Simulation summary

Calculations on a neutral vacancy on the Sr sublattice (V_Sr) in SrPdIn [No. 187] (supercell size: 36 atoms) with DFT-r2SCAN yield a density of electronic states g(E) within roughly 0.4 eV on either side of the Fermi level of 0.588 states/eV per atom.